First-principles data

Crystal; Space group; Case; Method; Remark; Result
Ta3CN2; Cm; (010) surface, 5.9 Å film; r2SCAN; -; density of states within about 0.2 eV of the Fermi level 0.533 states/eV per atom
BiSbTe3; P21/m; -; r²SCAN+rVV10; doubtful: it includes the strain energy of another functional's geometry; energy of formation -0.19 eV/atom
MgZr2O5; Cmcm; -; PBE+rVV10L; doubtful: it includes the strain energy of another functional's geometry; energy of formation -3.30 eV/atom
ordered Sn0.5Ge0.5Sb; R3m; -; LDA; -; theoretical band gap 0.00 eV
ZnSc2GeO6; R3; neutral Sc-site vacancy (VSc) (site 2 of 2), 40-site supercell; PBE; doubtful; net spin moment of the cell 1 μB
YLiS2(11-20); R-3m; slab thickness = 7.7 Å; PBE; -; theoretical band gap 2.22 eV
ZrNiF6; Fm-3m; -; PBEsol+U; -; largest spin moment on one atom 1.810 μB
c-zirconium(IV) oxide; -; neutral Li in an interstitial position (Li_{i}), 24-atom supercell, Zr-rich conditions; PBEsol; doubtful: it includes the strain energy of another functional's geometry; defect formation energy 1.55 eV
Ti2CSn MAX phase; P63/mmc; -; PBE; -; density of states within about 0.4 eV of the Fermi level 0.474 states/eV per atom
ordered In0.5Ga0.5Sb; P3m1; -; PBE; -; volume 33.2 Å³/atom
Sn2PbAu2Mg(11-20); R3m; slab thickness = 4.6 Å; r2SCAN; doubtful; density of states within about 0.2 eV of the Fermi level 0.419 states/eV per atom
PdRh; P4/mmm; -; PBEsol; -; "density of states within about 0.2 eV of the Fermi level 1.767 states/eV per atom; mean Fermi velocity 3.593 10⁵ m/s"
Li2AgAl; F-43m; (110) surface, 8.8 Å film; PET-OMat-S (machine-learned potential); -; surface energy 0.83 J/m2
MoTaSSe3; P3m1; (0001) biaxial strain, ε_∥ = +1%; PBE+D3(BJ); doubtful; density of states within about 0.4 eV of the Fermi level 0.375 states/eV per atom
Ge2Si2C; R3m; Ga dopant on a Si site (GaSi) (site 1 of 4), dopant: Ga, 25%; PBE+D3; -; density of states within about 0.4 eV of the Fermi level 0.202 states/eV per atom
ordered Ge0.5Si0.5O2; C2; -; PW91; doubtful: it includes the strain energy of another functional's geometry; energy of formation -2.16 eV/atom
ordered Ge0.5Si0.5C; R3m; neutral Cu in an interstitial position (Cu_{i}), 28-site supercell; LDA; -; theoretical gap between filled and empty levels 0.000 eV
InGaNAs; P3m1; (11-20) surface, 7.5 Å film; r2SCAN; doubtful: it includes the strain energy of another functional's geometry; surface energy 0.58 J/m2
body-centered cubic elemental potassium; -; -; r2SCAN; -; "density of states within about 0.2 eV of the Fermi level 0.702 states/eV per atom; mean Fermi velocity 8.991 10⁵ m/s"
stannous telluride; R-3m; neutral Te-on-Sn antisite (TeSn), (0001) biaxial strain ε = +0.75%, 32-atom cell, Te-rich limit; MACE-MPA-0 (machine-learned potential); -; defect formation energy 0.45 eV
AlGaO3; R3c; neutral O-site vacancy (VO), 40-atom simulation cell, with respect to the elemental phases; PBE+D3; doubtful: it includes the strain energy of another functional's geometry; defect formation energy 5.34 eV
Sn2Ge3Si3; Pm; -; HSE06; -; "theoretical widest gap near the Fermi level 0.246 eV; theoretical gap between filled and empty levels 0.246 eV"
PtS2; P-3m1; sheet, 4 layers; PBEsol; -; electron affinity 4.75 eV
ordered PbS0.5Se0.5(110); P2/m; slab thickness = 11.0 Å; PBEsol; -; ionization energy 4.80 eV